A (010) film of WIrRh (about 9 Å thick (on the ordered crystal's own axes)) was studied in GGA-PBEsol, where its work function equals 5.22 eV.
Within HSE12s, the Pt-Cu compound Pt3Cu5 (R-3m, rhombohedral) is found to have a density of states within about 0.4 eV of the Fermi level of 0.326 states/eV per atom.